Simulation summary

r2SCAN+U with independent particles and r2SCAN+U's gap, at long wavelengths gives schafarzikite-type NiSb2O4 a long-wavelength birefringence in the independent-particle approximation of 0.044 and an independent-particle refractive index in the long-wavelength limit of 2.22.
r2SCAN with independent particles and HSE06's gap, at long wavelengths predicts that Bi2S3O12 in No. 148 has a long-wavelength birefringence in the independent-particle approximation of 0.012 and an independent-particle refractive index in the long-wavelength limit of 1.66.